TiMo3W2PtAl [Pm] was studied in r2SCAN, where its heat of formation equals -0.20 eV atom⁻¹.
Within PET-MAD-S 1.6+D3(BJ) (machine-learned potential), the (100) surface of BaS3 (barium trisulfide) [Aea2] (13.7 Å film) is found to have a γ_surf of 0.39 J/m^2.
Substitutional Sn on the Mg site (SnMg) in CaMgIn [P4/nmm] (1 in 16) was studied in LDA, where its electronic density of states near the Fermi level (within about 0.4 eV) equals 0.499 states/eV per atom.
A neutral missing Al atom (VAl) (13-fold site) in TiNi2Al5 [I4/mmm] (32-atom cell) was studied in PBEsol, where its electronic density of states near the Fermi level (within about 0.4 eV) equals 0.429 states/eV per atom.
FeSeO3F [P21/c] was studied in LDA+U (remark: not the ground state), where its max. atomic spin moment ms equals 4.153 μ_B.
Substitutional Bi on the vanadium site (Bi_V) in paramontroseite vanadium dioxide (1 in 8) was studied in PBEsol, where its electronic density of states near the Fermi level (within about 0.4 eV) equals 0.485 states/eV per atom, its spin polarisation near the Fermi level equals 77.96 %, its net spin magnetization integrated over the cell equals 6 μ_B and its max. atomic spin moment ms equals 0.872 μ_B.
Within HSE06, the (0001) surface of Pt7Pd2 [P-31m] (13.5 Å film) is found to have a work function Φ of 5.86 eV.
Within MS-PBEl, the (11-20) surface of CaPtGa [P-6m2] (8.6 Å film) is found to have a work function Φ of 3.58 eV.
Within PBEsol, the (110) surface of CdHgS2 [I-42d] (4.1 Å film) is found to have a γ_surf of 0.27 J/m^2.
Within r2SCAN, a neutral In vacancy in Ti2InS [R3m] (28-atom cell) is found to have an average outward displacement of the defect's nearest neighbors of -0.046 angstrom and a maximum host-atom displacement of 0.240 angstrom.
CsKNaUCl6 [F-43m] was studied in PBEsol+SOC, where its magnetic moment equals 0.26 μB per atom.
The (10-11) surface of U2PN2 [P-3m1] (8.7 Å film) was studied in PBEsol+SOC (remark: doubtful), where its γ_surf equals 2.09 J/m^2.
Ga4P3Sb [Cm] was studied in r2SCAN+D3(BJ)+SOC (remark: doubtful: it includes the strain energy of another functional's geometry), where its heat of formation equals -0.39 eV atom⁻¹.
Within MGGAC, the (110) surface of HfAlC2 [P4/mmm] (9.0 Å film) is found to have a work function Φ of 4.47 eV.
As measured, undoped In2Ge2O7 (C2/m) has a band gap of 4.43 eV. Substitutional Ca on the In site (CaIn) in In2Ge2O7 (indium germanate) [Fd-3m] (1 in 8) was studied in HSE06 (remark: doubtful: the k-mesh, or the interpolation on it, may be too coarse), where its theoretical largest energy gap near the Fermi level equals 2.867 eV and its theoretical E_LUMO − E_HOMO equals 0.000 eV.
Al substituting for B in Sr2BN2F [Pnma] (25% Al) was studied in HSE06, where its theoretical largest energy gap near the Fermi level equals 2.643 eV and its theoretical E_LUMO − E_HOMO equals 2.643 eV.
Ta3Nb3B8 [P-1] was studied in rev-vdW-DF2, where its electronic density of states near the Fermi level (within about 0.4 eV) equals 0.290 states/eV per atom.
CuBi4Te7 [P-3m1] was studied in r2SCAN+D3(BJ), where its lattice parameter a equals 4.296 angstrom and its c-axis length equals 24.09 angstrom.
Within HISS, the (010) surface of MgCdZnTe3 [Imm2] (11.2 Å film) is found to have a theoretical E_gap of 2.86 eV.
Neutral Ru on the Rh site (RuRh) in Ru2Rh [P-3m1] (54-atom cell) was studied in r2SCAN, where its electronic density of states near the Fermi level (within about 0.4 eV) equals 0.973 states/eV per atom.
Within r2SCAN, Sn substituting for In (site 2 of 2) in In2GaAs3 [R3] (1 in 8) is found to have an energy of substitution of 1.21 eV.
Within TASK, Ag substituting for Sn in LiNbO3-type ZnSnO3 [R3c] (1 in 8) is found to have a net spin magnetization integrated over the cell of 0.999 μ_B and a max. atomic spin moment ms of 0.361 μ_B.
Within LDA, the (100) surface of Mg2Sn5 [P4/mbm] (10.4 Å film) (remark: doubtful: it includes the strain energy of another functional's geometry) is found to have a γ_surf of 0.58 J/m^2.
Substitutional Ir on the Co site (IrCo) (site 2 of 4) in TaNb2MoCo8 [P3m1] (1 in 24) was studied in PBEsol, where its electronic density of states near the Fermi level (within about 0.4 eV) equals 1.469 states/eV per atom, its spin polarisation near the Fermi level equals -3.09 % and its max. atomic spin moment ms equals 0.423 μ_B.
Within HLE16, ilmenite-type ZnSiO3 [R-3] is found to have a theoretical largest energy gap near the Fermi level of 5.126 eV and a theoretical E_LUMO − E_HOMO of 5.126 eV.
Substitutional Cl on the Se site (ClSe) (site 3 of 7) in InGa7TeSe7 [P3m1] (1 in 21) was studied in HSE06+D3(BJ) (remark: doubtful), where its net spin magnetization integrated over the cell equals 1 μ_B.
Within HSE06, BaSrAgB2S6 [Cm] (remark: doubtful: it includes the strain energy of another functional's geometry) is found to have a ΔH_mix relative to Ba2AgB2S6 (C2/m) and Sr2AgB2S6 (C2/m) of 1.948 meV/atom.
Within r2SCAN+D3(BJ)-ATM, the (010) surface of SrCuInSe3 [P21/m] (4.0 Å film) is found to have an ionisation energy of 5.28 eV.
A (100) surface slab of IrZn8 (about 8 Å thick ({110} on the underlying cubic axes)) was studied in HISS+SOC, where its theoretical E_gap equals 0.00 eV.
La2Bi2O4TeSe [Pm] was studied in HSE06, where its heat of formation equals -2.05 eV atom⁻¹.
Within BLYP, substitutional Mn on the Ti site (MnTi) in TiAu2 [I4/mmm] (1 in 9) (remark: doubtful: it includes the strain energy of another functional's geometry) is found to have an energy of substitution of 0.80 eV.
Ba5Sr4Mg [P4/mmm] was studied in r2SCAN, where its electronic density of states near the Fermi level (within about 0.2 eV) equals 1.283 states/eV per atom.